Computed values

r2SCAN+rVV10 gives CuGaSiSe4 in I-4 a density ρ of 5.06 g cm⁻³, a decomposition energy ΔEd (compound minus competing phases) of 0 meV/atom and an atomization energy per atom of 3.78 eV per atom. Experimentally, CuGaSiSe4 (tetragonal) has a density of 4.71 g/cm³ (calculated from X-ray cell).

PBEsol-1/2 predicts that CdGa2SnAs4 in I-42m has an electronic gap at the PBEsol-1/2 level of 0.77 eV.

HSE06 with spin-orbit coupling where it matters, averaged at 300 K, over all directions predicts that CdZn2Te3 in Cc has a ⟨mh*⟩ (HSE06) of 0.49 m_0.

r2SCAN+U gives AgCrF4 in P21/c a calculated electronic band gap of 1.89 eV.